When the (211) surface of Sc3Ir4In (Im-3m) is calculated with r2SCAN meta-GGA, the work function is 4.05 eV.

We ran r2SCAN+rVV10 on Tm$_2$TeS$_2$ (Immm) and found that its mass density is 6.22 g/cm^3 and its energy relative to competing phases is 1 meV per atom.

We ran r2SCAN meta-GGA on V2Fe6Co (I4/mmm) and found that its E$_f$ is -0.13 eV atom⁻¹.

We ran HSE06+D3 on GeTe$_2$Se$_2$S$_6$O$_{18}$F$_6$ (P$\bar{1}$) and found that its calculated E$_g$^dir is 2.14 eV, its mass density is 3.09 g/cm^3 and its energy relative to competing phases is 23 meV per atom.

When Ga$_9$As$_8$N (P1) is calculated with HSE06 with spin-orbit coupling where it matters, at 300 K, the HSE06 electron DOS mass is 0.07 m_e.

We ran r2SCAN meta-GGA on Ba$_2$CuTe$_4$ (P$\bar{4}$m2) and found that its calculated band gap is 0.00 eV.

When CsInO2 (I-42d) is calculated with DD-r2SCANH with spin-orbit coupling, the DD-r²SCANH E$_g$(min. direct) − E$_g$(fundamental) is 0.00 eV.

When ordered Mg$_{0.5}$Zn$_{0.5}$Sb (Pca2$_1$) is calculated with r2SCAN meta-GGA, the mass density is 5.24 g/cm^3, the energy relative to competing phases is 49 meV per atom and the E$_{coh}$ per atom is 2.28 eV atom⁻¹.

When the (110) surface of InSb3O6 (Ia-3) is calculated with r2SCAN+rVV10 (remark: perhaps lowered by a distortion), the surface energy per unit area is 0.02 J/m².

When CaGdCo$_4$As$_4$ (P4/mmm) is calculated with r2SCAN meta-GGA, the volume per atom is 16.0 Å3/atom.

We ran r2SCAN+U on molybdenum tetrafluoride (MoF$_4$) (Fdd2) and found that its shear modulus is 12 GPa and its modulus of elasticity in tension is 31 GPa.

We ran G0W0@r2SCAN on BiO$_2$F (P4/mmm) and found that its quasiparticle band narrowing at the Fermi energy (G₀W₀ on top of r²SCAN) is -1 %, its r2SCAN+G0W0 occupied QP bandwidth is 12.22 eV and its quasiparticle residue Z$_F$ at the Fermi surface in G₀W₀ starting from r2SCAN is 0.48.